Calculated properties

NaCaIrH6 (space group P4/nmm), +1.6% biaxial strain in the (001) plane; MS-B86bl; calculated band gap 3.64 eV
rhombohedral In7Te10 (space group R32, No. 155), at 4.5 GPa; CAM-B3LYP; calculated band gap 4.16 eV
SrCa3Po4 (space group Pm-3m), +1.5% biaxial strain in the (110) plane, other dimensions held; HSEsol; calculated band gap 2.07 eV
trigonal TlNiInF6 (space group P312, No. 149); DD-RSH-CAM; calculated band gap 7.11 eV
chalcopyrite cadmium germanium arsenide, at 2 GPa; evGW@r²SCAN; calculated band gap 0.70 eV; vs expt.: CdGeAs2 (chalcopyrite, I-42d) at ambient pressure: band gap = 0.53 eV (298 K)
rhombohedral tin (space group R-3m, No. 166); DFT-PBEsol; calculated band gap 0.00 eV; vs expt.: Sn (α): band gap = 0.0 eV (300 K, direct)
cinnabar-type cadmium telluride, +1.5% shear strain between [11-20] and [1-100]; DFT (r2SCAN); calculated band gap 0.58 eV; vs expt.: unstrained CdTe (β, F-43m): band gap = 1.44 eV (300 K)
tetragonal V2Pt3Zn (space group P4/mmm, No. 123), +1.6% biaxial strain in the (110) plane; hybrid DFT (HSE06); calculated band gap 0.00 eV
rhombohedral indium suboxide (space group R-3m, No. 166); HSE06+D3(BJ); calculated band gap 0.00 eV
monoclinic C12H8O2S (space group C2/c, No. 15); B3PW91; calculated band gap 4.23 eV
SbAs3S4Te2 (space group Cm); hybrid DFT (HSE06); calculated band gap 1.09 eV
CaUSi4 (space group C2/c); DFT-PBEsol; calculated band gap 0.00 eV